| compound | system | method | remark | result |
|---|---|---|---|---|
| gas-phase reaction cyclo[C(CH3)(SiH3)CHCHCHCH] → cyclo[CH(CH3)CHCHCHCH] + SiH2 | - | ωB97M(2)//PBE0-D3(BJ) | not checked against measurements | heat of reaction, ΔH, at 298 K 244.3 kJ mol⁻¹ |
| gas-phase abstraction Ni(tmeda)Cl2 + SiH3 → Ni(tmeda)Cl + SiH3Cl | tmeda: tetramethylethylenediamine | PW6B95-D3(BJ)//ωB97X-D3(BJ) | the same calculation in ωB97M-V missed its lab check on transition metals' reaction enthalpies | reaction enthalpy ΔHr (298 K) -108.6 kJ mol⁻¹ |
| gas-phase formation of SnHCl and BH2Cl from SnCl2 and BH3 via ligand exchange | - | CCSD(T)//ωB97X-D3(BJ) | not checked against measurements | reaction enthalpy ΔHr (298 K) 50.8 kJ mol⁻¹ |
| homogeneous gas-phase protolytic reaction between ZnCl2 and N2H4 producing Zn(NH2NH)Cl and HCl | - | r²SCAN-D4//ωB97X-D3(BJ) | - | reaction enthalpy ΔHr (298 K) 108.6 kJ mol⁻¹ |